compound	space group	case	method	remark	result
Na2TaNbO6	R-3	(11-20) surface, 5.5 Å film	DFT (PBE)	-	EA 2.5 eV
BaNbS3	P6_3/mmc, No. 194	-	LAK	doubtful: the average over energy may be far from the value at the Fermi level itself, and can even change the other way	DOS near EF (about ±0.4 eV) 0.370 states/eV per atom